Computed values

## reactant-side complex along the gas-phase reaction path from Si(OCH3)3(CH2CH2CH3) + SiH3NHSiH3 to Si(OCH3)2(N(SiH3)2)(CH2CH2CH3) + CH3OH, singlet; second reactant: a molecular model of an imide bridge; surface modeled: silicon nitride
PBE0-D3(BJ)//ωB97X-D3(BJ) results
remark: not checked against measurements
enthalpy at 298 K relative to the separated reactants: -31.3 kJ/mol

## the reactant complex of the gas-phase abstraction Ir(MeCp)(chd) + Cl → Ir(cyclo[C(CH2)CHCHCHCH])(chd) + HCl, doublet; chd: 1,3-cyclohexadiene
PBE0-D3(BJ)//ωB97X-D3(BJ) results
remark: not checked against measurements
enthalpy at 298 K relative to the separated reactants: -128.1 kJ/mol